Computed values

Task: estimate the r2SCAN+rVV10 on rescaled PBEsol geometries result for TiN (553) (space group Fm-3m) (unreconstructed, vicinal to Ti-terminated (111), lowest-energy step-edge termination (PBEsol, midway chemical potentials), least-coordinated atom Ti with 3 neighbours, 0.67 excess N atoms per period relative to bulk and terraces) (remark: not checked against measurements; run without spin, though a magnetic state lies lower).
Answer: E_vac − E_F 4.39 eV
In experiments on TiN (Fm-3m), the work function is 3.75 eV.

Q: What does LDA on rescaled PBEsol geometries give for the (301) surface of W (space group Im-3m) (unreconstructed, vicinal to (100)) (remark: not checked against measurements)?
A: The E_vac − E_F is 4.37 eV.
When W (bcc, Im-3m) is measured, the work function is 4.5 eV.